Calculated properties

Q: What does B2GP-PLYP-D3(BJ)//ωB97X-D3(BJ) give for gaseous FeF2(CO)4 (name: tetracarbonyldifluoroiron) (remark: a ground state's spin is unsure)?
A: The electronic energy of the quintet relative to the singlet is 0.06 eV.

Task: estimate the r²SCAN+rVV10 result for an inhibitor layer of 1,2,4-triazole (bound by triazole → C2H2N3* + ½ H2) on clean (100) surface of TiN (1.78 nm² supercell, coverage of 0.6 molecules/nm²).
Answer: fraction of the surface shadowed by the molecules' van der Waals spheres 0.10, diameter of the largest gap in the layer 12.7 angstrom and mean h_top of the molecules, measured from the surface 4.2 angstrom

Task: estimate the ωB97M-V//ωB97X-D3(BJ) result for the electron-induced dipolar dissociation of gaseous SiHClBr into Br⁻ and SiHCl⁺ (remark: not checked against measurements).
Answer: 0 K thermochemical threshold energy 8.37 eV

Q: What does ωB97M-V//ωB97X-D3(BJ) give for the gas-phase dissociation SiMe2(CF3)⁺ → SiMe2 + CF3⁺ (remark: not checked against measurements)?
A: The dissociation energy (T = 0 K) is 4.43 eV.

Task: estimate the r²SCAN+rVV10//rev-vdW-DF2 result for SiF3N(CH3)2 adspecies on the Si termination of tetragonal MoSi2(112) (remark: the same calculation in rev-vdW-DF2 missed its lab check).
Answer: E_ads (negative if bound) -0.97 eV and formation energy w.r.t. CH4(g), NH3(g), SiH4(g), HF(g) and H2(g) -3.63 eV

Q: What does DFT (LDA) give for Pca21-phase ZrO2 doped with 12.5% Al and 6.25% Ti (cation-site basis) and containing 3.12% compensating O vacancies (O-site basis) (cell and ions relaxed to zero stress, single Zr26Al4Ti2O62 SQS cell) (remark: not checked against measurements)?
A: The mean optical dielectric constant is 5.30.

Task: estimate the scalar-relativistic LDA result for the sulfur–cesium neutral-atom pair in isolation (lowest state found, impact parameter b = 0, vs. Ecm) (remark: not checked against measurements).
Answer: minimum approach distance at an energy of 1000 eV 0.583 angstrom and minimum approach distance at an energy of 3000 eV 0.3928 angstrom

Q: What does HISS give for a Si dangling bond (backed by three O) near the interface of nitrided SiO2 on Si0.75Ge0.25(110) strained to Si (6.1 Å deep in a-SiO2, measured from interface 1) (remark: one site in one model; one charge is only metastable; the same calculation in HSE06 missed its lab check)?
A: The Et − Ev (0/-1), Si0.75Ge0.25 is 2.26 eV.

Q: What does HSE06 on r²SCAN+rVV10 geometries give for ZB Al0.83Sc0.17N containing 2.08% gadolinium (cation basis) (cell and ions relaxed to zero stress, single Al39Sc8GdN48 SQS cell) (remark: this method missed its lab check; 4f levels left out)?
A: The computed electronic band gap (counting any defect levels) is 4.02 eV.

Task: estimate the LAK on r²SCAN geometries result for an O atom (bonded to 1 Ga and 2 Zn at 1.83 to 1.95 Å) in a-In–Ga–Zn–O with cation ratio In:Ga:Zn = 1:1:2 (defect-free, melt-quenched sample 1) (remark: such values missed their lab check; a learned potential made the glass; the sign means little, as η is near 1).
Answer: electric quadrupole coupling constant C_Q of the O-17 nucleus -2.30 MHz

Task: estimate the ωB97M-V/C-PCM//B3LYP-D4 result for Si-Si scission by HF(aq) (Si model cluster: SiH2(OH)-SiH3) (1 M etchant, 3 more waters treated explicitly, associative channel) (remark: this method missed its lab check; the change with temperature is unreliable).
Answer: log10 k (Eyring, per bond, k in s⁻¹, 80 °C, 1 M etchant) -2.1

Q: What does PBE0-D3(BJ)/SMD//B3LYP-D4 give for the aqueous cleavage of the Si-O bond of Si(OH)F2-OSiH3 (a cluster model of SiO2) by acid hydrolysis with H3O⁺ (3 further explicit waters, etchant at 1 mol/L, associative path) (remark: this method missed its lab check; probably too high, as the hydronium must stay beside the bond)?
A: The G_rel of TS4 (Si-O scission, H transfer, T = 25 °C, isolated reactants as zero) is 71.0 kJ/mol and the free energy of the product complex with respect to the isolated reactants at 25 °C is 46.4 kJ/mol.

Q: What does PBE0-D3(BJ)//ωB97X-D3(BJ) give for gaseous SiMe2Br2 (name: dibromodimethylsilane) (remark: not checked against measurements; an electronic state is unsure)?
A: The vertical IP is 9.94 eV.

Task: estimate the PBEsol ΔSCF on r²SCAN+rVV10 geometries result for an N atom (bonded to 2 H and N) of intact adsorbed N2H4 on dried amorphous SiO2, with strained, exposed Si and 1.4 free OH per nm² (coverage 0.69 per nm²) (remark: not checked against measurements; one small patch, and a learned potential made the glass; the surface is metastable, as it has a lower form).
Answer: N 1s binding energy minus that of N bonded to 2 H and N in gaseous N2H4 0.98 eV

Task: estimate the DFT (r2SCAN) result for the N_{O}-Al_{Zr} complex in monoclinic ZrO2 (charge +2, on the O site with 3 Zr at 2.05 to 2.16 Å, atom: N with 2 O at 1.42 to 1.46 Å, 1 Al at 1.90 Å and 1 Zr at 2.45 Å, part of the defect).
Answer: net Bader charge on N in the ground state -0.32 e

Task: estimate the rev-vdW-DF2//r²SCAN+rVV10 result for the etch step (*C)2SiF2 + HF(g) + H2O(g) → (*C)SiF3 + *CH + H2O(g) (HF breaking the Si-C back bond, with H2O as the proton's relay; once the site has reacted with 1 HF) on H-covered 4H-SiC(0001) with one adatom bound to each topmost Si (simulation box with 0.98 nm² in-plane area) (remark: not checked against measurements; on the hexagonally stacked one of this polytype's two terraces; other bonds change too).
Answer: energy of reaction for infinitely separated reactants and products -0.75 eV, ΔE (separated reactants → adsorbed products) -0.90 eV and energy required to desorb the volatile reaction product 0.15 eV

Task: estimate the DFT (r2SCAN) result for Co migration by the vacancy mechanism in NbC [Fm-3m] (on C's site, paired with a vacancy of C) (remark: not checked against measurements; activation energies built on it missed their lab check).
Answer: barrier to long-range 3D migration 2.34 eV and E_saddle,max (solute hops) − E_min (solute–vacancy pair) 1.25 eV

Task: estimate the rev-vdW-DF2 result for the NiSi(111) slab with one Cl atom substituted at the Si site 0.3 Å below its Ni/Si-terminated surface (shortest axis b, longest axis c, chlorine relaxes out of the lattice site) (remark: this method missed its lab check on pure metals).
Answer: ΔE for host + HCl(g) → host with Cl replacing one Si + ½ H2(g) + Si(s) 0.01 eV and energy change on moving the impurity to this site from an equivalent site 4.9 Å below the surface -2.90 eV

Task: estimate the RPBE ΔSCF on r²SCAN+rVV10 geometries result for a C atom (bonded to O and 2 C) of intact adsorbed hexafluoroacetylacetone (enol) on Ru(0001)-p(2×2)-O (θ = 1/4, hcp sites) (adsorbed at a surface density of 0.99 × 10¹⁴ per cm²) (remark: not checked against measurements).
Answer: core-level C 1s binding-energy shift (relative to C bonded to O and 2 C in gaseous Hhfac, 1.31, 1.36 and 1.52 Å from its heavy neighbours, after adding the adsorbate-free surface's work function) -3.33 eV

Task: estimate the ωB97M-V//PBE0-D3(BJ) result for the gas-phase reaction PBr3 + NH3 → PBr2(NH2) + HBr (remark: not checked against measurements; the barrier from the reactants' complex may be much higher).
Answer: one-step activation enthalpy at 298 K relative to the separated reactants 26.1 kJ/mol, single-step Gibbs energy of the transition state relative to separated reactants at 298 K and 1 bar 69 kJ/mol, single-step Gibbs energy of the transition state relative to separated reactants at 500 K and 1 bar 99 kJ/mol and single-step Gibbs energy of the transition state relative to separated reactants at 700 K and 1 bar 129 kJ/mol

Q: What does scalar-relativistic r²SCAN give for an isolated pair of neutral In and Re atoms (lowest electronic state found, spin-unrestricted)?
A: The Nα − Nβ at R = 1.1 Å is 2, the Nα − Nβ at R = 1.2 Å is 2, the Nα − Nβ at R = 1.3 Å is 0.00, the Nα − Nβ at R = 1.4 Å is 2, the Nα − Nβ at R = 1.5 Å is 2 and the Nα − Nβ at R = 1.8 Å is 4.

Task: estimate the HSE06 on r²SCAN geometries result for an O atom (bonded to 1 In and 2 Ga; 3.42 Å from the defect) at interstitial H (charge +1; as a hydroxyl; nearest metals Ga at 2.5 Å, In at 2.6 Å, In at 2.8 Å, Zn at 2.8 Å and Ga at 2.8 Å) in amorphous InGaZnO4 (remark: such values missed their lab check; a learned potential made the glass; the sign means little, as η is near 1).
Answer: electric quadrupole coupling constant C_Q of the O-17 nucleus 3.88 MHz

Task: estimate the r²SCAN-D4//ωB97X-D3(BJ) result for the gas-phase dissociation SnMe2(SiH3) → SnMe(SiH3) + CH3 (remark: not checked against measurements).
Answer: bond dissociation energy at 0 K 1.76 eV

Task: estimate the hybrid DFT (HSE06) result for an O atom (bonded to 2 Si at 1.64 to 1.66 Å with an angle of 140°; 5.8 Å from the defect's centre; 1.0 Å into the amorphous SiO2 from the Si/SiO2 interface at the channel's upper face) at interstitial H (charge +1; 0.9 Å into the Si from the Si/SiO2 interface at the channel's upper face) in a stack of HfO2/SiO2 gate stack on Si(001) (remark: one small model of the interface).
Answer: ground-state IAO charge of O -0.89 e

Task: estimate the DFT-PBEsol result for interstitial F in a stack of amorphous Al2O3 between W(110) electrodes with 6.2 more O per nm² (1.8 Å from the electrode's outer plane at interface 1, 8.8×10¹³ per cm²) (remark: one site in one model; not checked against measurements).
Answer: ΔEf at the gate-electrode Fermi level, F2 molecules as reference -3.93 eV

Task: estimate the ωB97M-V//ωB97X-D3(BJ) result for the gas-phase dissociation RhCp(PF3)⁺ → RhCp + PF3⁺ (remark: not checked against measurements).
Answer: dissociation energy (T = 0 K) 6.36 eV

Task: estimate the r²SCAN-D4//ωB97X-D3(BJ) result for the gas-phase ion-pair formation e⁻ + ZnH(SMe) → ZnH⁺ + SMe⁻ + e⁻ (remark: not checked against measurements).
Answer: 0 K thermochemical threshold energy 9.67 eV

Q: What does scalar-relativistic PBE0 give for the rubidium–bismuth neutral-atom pair in isolation (lowest electronic state found, relative to the separated-atom limit) (remark: not checked against measurements)?
A: The interaction energy at a separation of 0.8 Å is 720.5 eV, the interaction energy at a separation of 0.9 Å is 449.3 eV and the interaction energy at a separation of 1 Å is 288.7 eV.

Task: estimate the RPBE result for a defect pair of the vacancy and vanadium at a substitutional site in Cu (at the lowest point of the migration energy curve) (remark: the same calculation in PBEsol missed its lab check).
Answer: relaxation volume -0.6 Å^3

Q: What does PBE0-D3(BJ)/SMD//B3LYP-D4 give for the aqueous cleavage of the Ga-N bond of [Ga(OH)3-NH2]⁻ (a cluster model of GaN in an alkali) by HF with H3O⁺ (3 extra explicit H2O, [preassociated etchant] = 1 M, via initial coordination of the entering group to the metal) (remark: this method missed its lab check; the change with temperature is unreliable; the metal has fewer neighbors than in many solids, so may react far more easily than its film; the metal may hold too few waters; ωB97M-V's barriers on metals are below measured ones)?
A: The log10 of the per-bond transition state theory rate in s⁻¹ at 80 °C with 1 M preformed etchant complex is 7.0.

Task: estimate the transition-state theory on HSE06-D3(BJ)//r²SCAN+rVV10 with a ωB97M-V cluster correction result for the etch step (*Ge)2(*GeF)GeF + HF(g) → (*Ge)(*GeF)GeF2 + *GeH (HF breaking the Ge-Ge back bond) on Ge(100)-(2×1):F with one F per dimer atom (simulation box with 1.28 nm² in-plane area) (remark: r2SCAN+rVV10 missed its lab check on barriers).
Answer: log10 of the forward rate per vacant site (s⁻¹) from the gas at a reactant partial pressure of 1 Torr and 25 °C -19.2, log10 of the forward rate per vacant site (s⁻¹) from the gas at a reactant partial pressure of 1 Torr and 250 °C -9.7, log10 of the forward rate per vacant site (s⁻¹) from the gas at a reactant partial pressure of 1 Torr and 600 °C -4.5, log₁₀[k(25 °C)/s⁻¹] for reaction from the adsorbed complex -17.4, log₁₀[k(250 °C)/s⁻¹] for reaction from the adsorbed complex -4.6 and log₁₀[k(600 °C)/s⁻¹] for reaction from the adsorbed complex 2.3

Task: estimate the RPBE-D3//r²SCAN+rVV10 result for ZrCp(NMe2)3 adsorbed on bare α-Al2O3(0001) (non-dissociative adsorption, θ = 0.73 nm⁻²) (remark: not checked against measurements; partly dissociated, with a bond stretched by over 18%; at best metastable, as a reacted form is lower in r2SCAN+rVV10).
Answer: adsorption energy E_ads (negative = exothermic) -3.90 eV